{"compound": "Ag2GeS3", "space_group": "Cc", "method": "r²SCAN+D3(BJ)-ATM", "E_f [eV per atom]": -0.34, "experiment": "Ag2GeS3 (Cmc21): formation enthalpy = -198 kJ/mol, or -0.342 eV/atom (298 K, EMF)"}
{"compound": "CuGaAl", "space_group": "P4/nmm", "system": "neutral Cu-on-Al antisite, 24-atom cell, from the pure elements", "method": "PBEsol", "remark": "doubtful", "defect formation energy [eV]": 0.80}
{"compound": "CrTiHfN3", "space_group": "P3m1", "method": "PBEsol", "remark": "not the ground state", "mean density of states in a window of roughly ±0.2 eV centred on EF [states/eV per atom]": 0.376, "spin polarization P close to the Fermi level [%]": -0.17, "Voigt–Reuss–Hill shear modulus [GPa]": 169.2, "Young's modulus (Voigt–Reuss–Hill average) [GPa]": 422.1, "C11 [GPa]": 521.1, "C12 [GPa]": 159.2}
{"compound": "CuRu2PtZn", "space_group": "C2/c", "method": "PET-OMAD-S (machine-learned potential)", "polycrystalline transverse sound velocity [km s⁻¹]": 2.566, "Debye characteristic temperature from elastic data [K]": 361.0}
{"compound": "MgNi2In(10-10)", "space_group": "P63/mmc", "system": "thickness t = 7.4 Å", "method": "HSEsol", "remark": "doubtful: it includes the strain energy of another functional's geometry", "surface energy [J m⁻²]": 1.79}
{"compound": "CV2(110)", "space_group": "Pbcn", "system": "thickness t = 7.1 Å", "method": "LDA", "remark": "doubtful: it includes the strain energy of another functional's geometry", "surface energy [J m⁻²]": 3.54}
{"compound": "HgZnSSe", "space_group": "P2221", "method": "r²SCAN", "a-axis length [Å]": 5.742, "cell length b [Å]": 5.871, "lattice parameter c [Å]": 5.743}
{"compound": "CuB2C8N8", "system": "neutral C monovacancy (site 1 of 3) in a sheet, periodic cell with 19 atoms", "method": "LDA", "net spin magnetization integrated over the cell [Bohr magnetons]": 3, "highest spin magnetic moment among all atomic sites [Bohr magnetons]": 1.941}
{"compound": "TiCoRh", "space_group": "P2/c", "method": "PBEsol", "remark": "doubtful", "highest spin magnetic moment among all atomic sites [Bohr magnetons]": 0.230}
{"compound": "La3Zn2Sn2", "space_group": "Immm", "system": "neutral Sn monovacancy, 35 atoms per supercell, pure elements as reference", "method": "r²SCAN", "defect formation energy [eV]": 3.24}
{"compound": "Mg3Pt12Ag", "space_group": "P4/mmm", "system": "neutral Mg on the Pt site (site 3 of 5), periodic cell with 32 atoms", "method": "r²SCAN+SOC", "mean density of states in a window of roughly ±0.4 eV centred on EF [states/eV per atom]": 0.711}
{"compound": "TiNiAl2", "space_group": "P3m1", "method": "vdW-DF-cx", "remark": "doubtful: it includes the strain energy of another functional's geometry", "E_f [eV per atom]": -0.21}